With r²SCAN+rVV10, we obtain for butylphosphonic acid adsorbed on bare Ru(0001) surface (1.01 nm² periodic slab model) a non-dissociative adsorption energy (negative if bound) of -1.78 eV.
With r²SCAN+rVV10, we obtain for HfCl4 adsorbed on a full inhibitor layer of butyltrihydroxysilane (bound by Si(nBu)(OH)3 + H* → SiC4H11O2* + H2O; 2.8 per nm²), less one molecule per cell, on amorphous SiO2 with 4.1 OH per nm² (1.45 nm² cell) (remark: not checked against measurements; one patch of a glass that a learned potential made; the slab has a lower form) a non-dissociative adsorption energy (negative if bound) of -1.66 eV.
With rev-vdW-DF2//r²SCAN+rVV10, we obtain for MoO2Cl2 adsorbed on bare Mo(110) (1.12 nm² cell) (remark: this method missed its lab check on desorption; a structure isn't fully relaxed; the adsorbed molecule has a nearly broken bond) a non-dissociative adsorption energy (negative if bound) of -4.54 eV.
Calculations on MoF6 adsorbed on a full inhibitor layer of acetic acid (bound by AcOH + NH2* → C2H3O2* + NH3; 4.3 per nm²), less one molecule per cell, on amorphous Si3N4, surface groups: 4.3 NH2/nm² + 4.3 NH/nm² (1.16 nm² periodic slab model) with HSE06-D3(BJ)//r²SCAN+rVV10 (remark: not checked against measurements; one patch of a glass that a learned potential made; the slab has a lower form) yield a non-dissociative adsorption energy (negative if bound) of -0.69 eV.
With optB88-vdW//r²SCAN+rVV10, we obtain for MoO2Cl2 adsorbed on a full inhibitor layer of ethanol (bound by EtOH → C2H5O* + ½ H2; 6.7 per nm²) on clean (100) surface of TiN (1.78 nm² periodic slab model) (remark: not checked against measurements; its electronic state is in doubt; the adsorbed precursor is ionized, so this holds only at about one per cell) a non-dissociative adsorption energy (negative if bound) of -0.74 eV.
With ωB97M-V//r²SCAN+rVV10, we obtain for (tert-butyl)phosphine adsorbed on non-crystalline HfO2 with 6.7 surface OH groups per square nanometer (1.19 nm² periodic slab model) (remark: not checked against measurements; one patch of a glass that a learned potential made) a non-dissociative adsorption energy (negative if bound) of -1.07 eV.
With rev-vdW-DF2//r²SCAN+rVV10, we obtain for dicarbonyl(methylcyclopentadienyl)(nitrosyl)molybdenum adsorbed on a full inhibitor layer of bis(dimethylamino)dimethylsilane (bound by SiMe2(NMe2)2 + H* → SiC4H12N* + C2H7N; 1.8 per nm²), less one molecule per cell, on non-crystalline Al2O3 with 7.2 surface OH groups per square nanometer (1.11 nm² periodic slab model) (remark: not checked against measurements; one patch of a glass that a learned potential made; the slab has a lower form) a non-dissociative adsorption energy (negative if bound) of -0.88 eV.
With optB88-vdW//r²SCAN+rVV10, we obtain for tetrakis(tert-butoxo)hafnium adsorbed on a full inhibitor layer of ethanol (bound by EtOH → C2H5O* + ½ H2; 4.7 per nm²), less one molecule per cell, on bare Cu(111) (1.48 nm² cell) (remark: not checked against measurements) a non-dissociative adsorption energy (negative if bound) of -1.24 eV.